DFT results

[revTPSS] CrMoO6 (space group P4/mmm), at the lattice parameters of WMoO6: electronic DOS in a window of about ±0.2 eV centered on the Fermi energy = 0.471 states/eV per atom, spin polarization P close to the Fermi level = -62.97 %, largest atomic spin magnetic moment = 0.775 μB